DFT results

Within r²SCAN, on the structure from HSE06, of the electrons alone, at long wavelengths, orthorhombic SrZnO$_2$ in Pnma, orthorhombic is found to have an index of refraction computed with r²SCAN of 1.971 and an optical birefringence from the r2SCAN functional of 0.044.